First-principles data

tetragonal NbLi3O4 (I4/mmm)
functional: hybrid DFT (HSE06)
calculated direct gap Eg,dir: 2.733 eV

A15 SnMo3 (Pm-3n)
functional: DFT (LDA)
DOS within ~0.4 eV of EF: 0.567 states/eV per atom

rhombohedral Bi2InSe4 (R-3m), ultrathin sheet, thickness of 2 layers
functional: LDA+SOC
DOS within ~0.2 eV of EF: 0.520 states/eV per atom

orthorhombic Al3PAs2 (Cmc2_1), (100) surface, thickness t = 11.9 Å
functional: DFT (r2SCAN)
electron affinity: 3.74 eV